W(110) (clean surface), reaction Hf(MeCp)2Me(OMe) → Hf(MeCp)2(OMe)* + Me* (Hf(MeCp)2Me(OMe) = methoxo(methyl)bis(methylcyclopentadienyl)hafnium) at a full inhibitor layer of ethanol (bound by EtOH → C2H5O* + ½ H2; 6.7 per nm²), less one molecule per cell,, 1.48 nm² cell by rev-vdW-DF2//r2SCAN+rVV10 (remark: not checked against measurements; a product has no bond to the surface, and might desorb; the reference layer relaxed to a lower form) -> reaction energy to the adsorbed products, relative to the separated reactants 0.39 eV
GaInO4Zn (space group P2/m), defect pair of the O self-interstitial and an Al dopant on a Zn site (O_i–Al_Zn), Ga and Zn ordered in rows, charge 0, spin 1/2, about C1 symmetry, nucleus: O with 1 Al at 1.82 Å, 1 Ga at 1.82 Å, 1 O at 2.05 Å and 1 Zn at 2.24 Å, part of the defect, 2.05 Å from the atom with the most spin by hybrid DFT (HSE06) (remark: this charge is never the stable one) -> smallest-magnitude principal value of the ¹⁷O hyperfine tensor -11.9 MHz, intermediate-magnitude principal value of the ¹⁷O hyperfine tensor -12.5 MHz, oxygen-17 hyperfine interaction tensor eigenvalue farthest from zero -225 MHz, core correction A1c to the ¹⁷O Fermi-contact hyperfine coupling 60.7 MHz
reaction Al(C2H5)3* + TiCpCl3* → Al(C2H5)3Cl* + TiCpCl2* on Al-terminated γ-TiAl(110) by RPBE//rev-vdW-DF2 (remark: may include the slab's own magnetism; only an estimate, as no saddle converged) -> activation energy Ea (reference: reactants adsorbed separately) 1.16 eV
a-In-Ga-O (cation ratio In:Ga = 1:2), O atom (bonded to 3 Ga; 3.38 Å from the defect) at an O vacancy holding one H (charge +1; as H on metal; the missing O was bonded to 1 In and 3 Ga; nearest metals Ga at 2.1 Å, Ga at 2.1 Å, In at 2.2 Å, Ga at 2.4 Å and Ga at 3.2 Å) by HSE06 on r2SCAN geometries (remark: such values missed their lab check; a learned potential made the glass) -> ¹⁷O quadrupolar coupling constant C_Q 4.02 MHz
AlRu (space group Pm-3m), freestanding 0.75-nm-thick (100)-oriented thin film, 5 atomic layers, both faces Al-terminated, with 5.6 O atoms/nm² adsorbed in an ordered layer on the top face, 300 K, current along [010] by RPBE on rescaled r2SCAN geometries (remark: not checked against measurements) -> Sharvin conductance per width GSh/W at a Fermi-level offset of -0.2 eV 5.39 G₀/nm, Sharvin conductance per width GSh/W at a Fermi-level offset of -0.1 eV 5.69 G₀/nm, Sharvin conductance per width GSh/W at a Fermi-level offset of +0.1 eV 4.44 G₀/nm, Sharvin conductance per width GSh/W at a Fermi-level offset of +0.2 eV 3.75 G₀/nm
Al-incorporated HfO2/SiO2 on Si(001), Si dangling bond (backed by two Si and one O) (charge +1; 1.0 Å into the Si from the Si/SiO2 interface at the channel's lower face; nearest its centre are Si at 0.0 Å, O at 1.6 Å and Si at 2.3 Å) in a stack by PBEsol on HSE06 geometries (remark: atoms' shifts narrowly missed their lab check; one small model of the interface) -> mean initial-state O 1s core-electron binding energy shift (ΔCEBE) induced by the defect on 2 atoms lying 4.2 Å from its centre 0.33 eV
Si2Cl6 adsorbed on bare bixbyite Y2O3(111), coverage 0.52 per nm², reacted: split into Si2Cl4 (on O) and 2 × Cl (on Y), 2 Si-Cl bonds opened by r2SCAN+rVV10 (remark: not checked against measurements; other products may be lower) -> adsorption energy with surface reaction, referenced to the gas-phase molecule (exothermic negative) -7.39 eV
interstitial H in amorphous In-Ga-Zn-O with an In:Ga:Zn atomic ratio of 3:1:2, charge +1, as a hydroxyl whose O is bonded to Zn at 2.01 Å, In at 2.14 Å, In at 2.21 Å, with the next O 1.46 Å from H by DFT (r2SCAN) (remark: a learned potential made the glass; this method's wavenumbers just missed their lab check) -> harmonic O-H stretching frequency 2367 cm^-1, oxygen–hydrogen bond length 1.036 Å, Bader charge of H 0.64 e
zinc blende GaN with Sr on 12.5% of the cation sites and Ti on 12.5% of the cation sites, stress-free, one quasi-random Ga36Sr6Ti6N48 cell by DFT (PBEsol) (remark: not checked against measurements; sensitive to the k-mesh or electronic state) -> E − Ewz 20.4 meV per formula unit
single N2 molecule in an interstitial position in amorphous In2O3, at a site beside a void where it rests at charge 0 as an N2 molecule, with N bonded to no metal, and N bonded to no metal, Fermi level at the conduction band minimum, against N2 gas by HSE06 (relaxed in HSE06) (remark: a learned potential made the glass; not checked against measurements; without dispersion; one site in one model) -> E_form, charge state 0 1.42 eV
gas-phase reaction NiCl2(PMe3)2 → NiCl2(PMe3) + PMe3 by PBE0-D3(BJ) (remark: a ground state's spin is unsure) -> reactant Ni-P distance to the leaving group 2.211 Å, total WMBO to the leaving ligand 0.48, relaxed bond force constant k_relaxed for the bond that dissociates 137 N/m, atoms-in-molecules (AIM) charge on the leaving ligand in the reactant 0.33 e, vertical electronic dissociation energy (unrelaxed fragments) 181 kJ mol⁻¹
e + InHBr → H + InBr+ + 2e (dissociative ionization, gas phase) by ωB97M-V//ωB97X-D3(BJ) (remark: not checked against measurements) -> thermochemical threshold at 0 K 10.05 eV
CH3OH(ads) → CH2OH(ads) + H(ads) on the Ni(111) surface by r2SCAN+rVV10//rev-vdW-DF2 (remark: the same calculation in rev-vdW-DF2 missed its lab check) -> ETS − EIS, with the adsorbed reactant as initial state 0.98 eV, ETS relative to the gas-phase reactant 0.24 eV
aqueous [Hf(C2H5O2)(OH)3(H2O)], distorted octahedral, singlet, ligand bound by 1 alcohol O and 1 alcohol OH, protonated at coordinated alcohol O; ligand, in any protonation state: ethylene glycol by B3LYP-D4/C-PCM with no outer waters -> bond length from Hf to the ligand's alcohol O 2.048 Å, bond length from Hf to the ligand's alcohol OH 2.353 Å, length of the shortest Hf–OH bond 2.022 Å, largest Hf–O(hydroxido) bond distance 2.034 Å, Hf–OH₂ distance 2.364 Å
sapphire (Al2O3), P dopant on an Al site (PAl), charge +1, spin 1/2, about C3 symmetry, nucleus: O with 3 Al at 1.81 to 1.94 Å, 2.23 Å from the atom with the most spin, mean of 3 alike by r2SCAN on HSE06 geometries (remark: this charge is never the stable one) -> ¹⁷O quadrupolar coupling constant CQ 2.06 MHz, Voronoi atomic spin population ρ 0.104 electrons
dissociative electron attachment to gas-phase ReO2Cl2 yielding ReOCl2⁻ + O by ωB97M-V//ωB97X-D3(BJ) (remark: not checked against measurements) -> thermochemical threshold at 0 K 3.46 eV
AlN, Mn dopant on an Al site (MnAl), charge +2, 2 unpaired electrons by DFT (PBEsol) -> Mn-N bond length (3 nearest N atoms) 1.80 Å, longitudinal force constant ΦL(Mn–N) for the 3 N atoms nearest to Mn 13.0 eV/Å², distance between Mn and its 4th closest N neighbour 1.81 Å, spring constant along the line from manganese to the 4th closest nitrogen atom 11.9 eV/Å²
amorphous TiO2, one H2O molecule, at one cell's bottleneck, centred 1.59 Å from the nearest atom of the undisturbed glass, closest contact H to O 1.38 Å, at the transition state by r2SCAN+rVV10 (remark: a learned potential made the glass; bonds of the glass change; for the intact gas, which may also react with the glass; the gas reacts beyond the saddle; a lower path may be missing) -> atoms-in-molecules (AIM) net molecular charge 0.01 e, maximum intramolecular bond distance 1.025 Å, displacement of the most displaced atom of the amorphous host 0.85 Å, glass strain energy 2.11 eV
In-Ga-Zn oxide (amorphous, 4:1:1 metal atomic ratio), O atom (bonded to 2 In, 1 Ga and 1 Zn; 3.68 Å from the defect) at an O vacancy holding one H (charge -1; as H on metal; the missing O was bonded to 3 In and 1 Ga; nearest metals In at 1.6 Å, In at 1.7 Å, In at 2.5 Å, In at 3.3 Å and In at 3.4 Å) by HSE06 on r2SCAN geometries (remark: such values missed their lab check; a learned potential made the glass; it may ionize in a larger cell; metals trap two of the electrons, and in HSE06 such forms are almost never as stable as charge +1) -> ¹⁷O quadrupolar coupling constant C_Q 4.75 MHz
graphene-supported single Mn adatom by DFT (PBEsol) (remark: the same calculation in r2SCAN+rVV10 missed its lab check on metal adatoms) -> Eb of the adatom relative to the free atom (negative = bound) -0.480 eV
HF on a fluorinated rutile SnO2(110) slab with 4.7 terminal and 4.7 bridging F per square nanometre, coverage 0.78 per nm², intact by r2SCAN+rVV10 (remark: not checked against measurements; depends on the slab's thickness) -> E_ads (negative for stable adsorption) -0.48 eV
In-Ga-Zn oxide (amorphous, 3:1:1 metal atomic ratio), O atom (bonded to 2 In, 1 Ga and 1 Zn at 1.94 to 2.21 Å), defect-free, quenched sample 2 by r2SCAN with semicore states (remark: such values missed their lab check; a learned potential made the glass) -> ¹⁷O quadrupolar coupling constant C_Q 1.66 MHz
amorphous SiO2 with 4.1 OH per nm², etch step (*O)SiCl3 + HCl(g) + H2O(g) → *OH + H2O(g) + SiCl4(g) (HCl breaking the last Si-O back bond, with H2O as the proton's relay; once the site has reacted with 2 HCl), at the Si that starts bonded to O at 1.61, Cl at 2.01, Cl at 2.03 and Cl at 2.04 Å, whose 1.61 Å bond breaks, 1.45 nm² cell by transition-state theory on HSE06-D3(BJ)//r2SCAN+rVV10 with a CCSD(T) cluster correction (remark: r2SCAN+rVV10 missed its lab check on barriers; a proton is already shared or passed in the adsorbed state; one patch of a glass that a learned potential made; one site of one small amorphous model; the products lie above the transition state; the surface is metastable, as it has a lower form) -> log₁₀[k(25 °C)/s⁻¹] for reaction from the adsorbed complex -10.9, log₁₀[k(250 °C)/s⁻¹] for reaction from the adsorbed complex -1.1, log₁₀[k(600 °C)/s⁻¹] for reaction from the adsorbed complex 4.2
(110) ZnF2, reaction Zn(CO)* + 2 F* → Zn vacancy + ZnF2(CO)(g) at a top Zn atom (originally bonded to 5 F), 1.65 nm² cell by rev-vdW-DF2//r2SCAN+rVV10 (remark: not checked against measurements) -> energy required for desorption of the etch product 3.47 eV
BCaNi4 (space group P6/mmm), r2SCAN structure by DFT (r2SCAN) -> vF (Fermi-surface average) 3.43 ×10⁵ m/s
monoclinic (P21/c) HfO2 with In on 6.25% of the cation sites and compensating vacancies on 1.56% of the O sites, stress-free, one quasi-random Hf30In2O63 cell by HSE06 on r2SCAN+rVV10 geometries (remark: not checked against measurements) -> calculated energy band gap (counting any defect levels) 4.94 eV
aqueous cleavage of the Si-F bond of Si(OSiH3)(OH)2-F (a cluster model of fluorinated SiO2) by water, 3 further explicit waters, in pure water, associative path by B3LYP-D4/C-PCM (remark: this method missed its lab check) -> Gibbs free energy increase at 25 °C between the two points that define the ωB97M-V barrier 68.4 kJ mol⁻¹
HexSH adsorbed on hydroxylated monoclinic ZrO2(-111), with 4.5 bridging OH per nm², coverage 0.75 per nm², reacted: split into C6H13S (on Zr) and H (on O), 1 S-H bond opened by HSE06-D3//r2SCAN+rVV10 (remark: not checked against measurements; other products may be lower) -> adsorption energy with surface reaction, referenced to the gas-phase molecule (exothermic negative) -1.63 eV
interstitial H in amorphous In-Ga-Sn-O with an In:Ga:Sn atomic ratio of 4:1:1, charge -1, with H bonded to Ga at 1.76 Å, In at 1.87 Å, In at 2.28 Å, and 2.34 Å from the nearest O by DFT (r2SCAN) (remark: a learned potential made the glass; this method's wavenumbers just missed their lab check) -> ω_max of H (harmonic) 1717 cm^-1, Bader charge of H -0.49 e
the gas-phase reaction TaCl4(OtBu) → TaCl3(OtBu) + Cl by a collision-limit estimate on CCSD(T)//PBE0-D3(BJ) (remark: not checked against measurements) -> upper limit of log10 k∞ (k∞ in s⁻¹) at 200 °C -23.9, upper limit of log10 k∞ (k∞ in s⁻¹) at 300 °C -16.6, upper limit of log10 k∞ (k∞ in s⁻¹) at 400 °C -11.6
amorphous In-Zn oxide (In:Zn = 1:5), Zn atom (bonded to 4 O at 1.90 to 2.01 Å), defect-free, quenched sample 1 by DFT (r2SCAN) (remark: such values missed their lab check; a learned potential made the glass) -> ⁶⁷Zn quadrupolar coupling constant C_Q -13.9 MHz, asymmetry parameter of the nuclear quadrupole interaction 0.80
3R-MoS2, C dopant on a S site (CS), on the 3a site with 3 Mo neighbours at a mean 2.40 Å by hybrid DFT (HSE06) -> trap level Et − Ev (1−/0) 0.64 eV, trap depth Ec − Et (1−/0) 0.70 eV